Crystal, Case, Functional, Remark, "Intrinsic activation energy of the surface step, from the adsorbed reactant [eV]"
reaction MoH2Cp2* → MoH2(Cp)* + (Cp)* on Mo(321) precovered with 1.8 (Cp) per nm², lateral cell area: 1.67 nm², optB88-vdW//rev-vdW-DF2, "the same calculation in rev-vdW-DF2 missed its lab check on clean surfaces' barriers; an adsorbate's ring lies on the surface, and has nearly left its metal; an adsorbed state may be short-lived; it may split as it lands; the barrier may be far too high, as the path may not begin at the reactant's lowest pose", 0.43